Within PBE, IrNiGe2 [Pmn21] is found to have an a-axis length of 3.626 Å, a length of lattice vector b of 5.384 Å, a unit-cell edge length c of 6.136 Å, a density ρ of 10.98 g/cc, a mean NN distance of 2.428 Å and a minimum distance between any two atoms of 2.427 Å.
Within PET-OMAD-S (machine-learned potential), a hcp elemental ruthenium(0001) slab (4.3 Å film) is found to have a surface energy σ of 2.59 J m-2.